Simulation summary

HSE06 run on PbMgS2 in R-3m, (11-20) surface, t_film = 7.8 Å finished: surface energy σ = 0.34 J m-2